[HSE06 hybrid DFT] Si3N4 on (111)-oriented Si, Si atom (bonded to 3 N at 1.66 to 1.72 Å; 3.4 Å from the defect's centre; 4.1 Å into the amorphous Si3N4 from the other interface) at an N vacancy (charge +1; 4.2 Å into the amorphous Si3N4 from the interface) in a stack (remark: one small model of the interface; atoms move off their sites): intrinsic-atomic-orbital (IAO) charge of Si (ground state) = 1.55 e
[HSE06 hybrid DFT] Si0.5Ge0.5 biaxially strained to match the underlying Si(001) substrate, Si atom (bonded to 2 Si at 2.37 Å and 1 Ge at 2.56 Å; 2.0 Å from the defect's centre; 0.8 Å into the Si from the interface) at a Si vacancy (charge 0; 0.7 Å into the Si0.5Ge0.5 from the interface) in a stack (remark: one small model of the interface): intrinsic-atomic-orbital (IAO) charge of Si (ground state) = 0.01 e